Computed values

TaMnFe2Co4As4 (Pm) was studied in PBEsol+SOC, where its total magnetic moment per atom equals 0.77 Bohr magnetons per atom. Within HISS, a (010) slab of scandium vanadium oxide Sc2V2O7 (C2/m) (film thickness 4.4 Å) is found to have a total magnetic moment per atom of 0.18 Bohr magnetons per atom. A slab model of the (111) surface of cesium manganese bromide Cs2MnBr6 (film thickness ~12 Å, plane indexed on the ordered lattice, Tl replacing the outermost Cs atoms) was studied in N12-SX, where its total magnetic moment per atom equals 0.33 Bohr magnetons per atom. Within GGA-PBEsol, the (100) surface of MgMnCu2S4 (I-42m) (5.3 Å film) is found to have a total magnetic moment per atom of 0.38 Bohr magnetons per atom. intermetallic Mn4CoPd2Ni (I4/mmm) was studied in r²SCAN, where its total magnetic moment per atom equals 2.33 Bohr magnetons per atom. The (100) surface of Co5Pt4Ni4 (I4/m) (9.2 Å film) was studied in GGA-PBEsol, where its total magnetic moment per atom equals 1.07 Bohr magnetons per atom. Within MVS, a 2D slab of chromium aluminum selenide CrAlSe3 (Cmc21) (2 layers thick) is found to have a total magnetic moment per atom of 0.60 Bohr magnetons per atom. Within BEEF-vdW, intermetallic RhCo4 (I4/mmm) is found to have a total magnetic moment per atom of 1.45 Bohr magnetons per atom. Within rMS-RPBEl, the (110) surface of CoPd2 (Immm) (10.9 Å film) is found to have a total magnetic moment per atom of 0.91 Bohr magnetons per atom. Within HSE, Br3 Cl3 K1 V2 (Cm) is found to have a total magnetic moment per atom of 0.56 Bohr magnetons per atom. Ta2MnRu3 (P4/mmm) was studied in AM05, where its total magnetic moment per atom equals 0.74 Bohr magnetons per atom. intermetallic MgNbCo2 (P4/mmm) was studied in mBEEF, where its total magnetic moment per atom equals 0.40 Bohr magnetons per atom.